Computed values

DFT (PBEsol) predicts that SrCaAl<sub>4</sub>Pt<sub>2</sub>Pb<sub>2</sub> (Amm2) has a heat of formation of -0.63 eV per atom.
DFT (r2SCAN) gives HfZrCo4 (F-43m) a cell volume per atom of 13.2 Å³/atom.
DFT (r2SCAN) predicts that Zr2Sn (I4/mcm) has a heat of formation of -0.51 eV per atom.
DFT (r2SCAN) gives MgZnIn (P-62m) (on the lattice of MgZnAl) a phonon resistivity ρ<sub>ph</sub> perpendicular to c at T = 300 K of 9.546 μΩ-cm, a phonon-induced electrical resistivity in the c direction at 300 K of 8.125 μΩ-cm, an EPC constant λ of 0.393 and a mean free path of electrons at 300 K of 12.96 nm.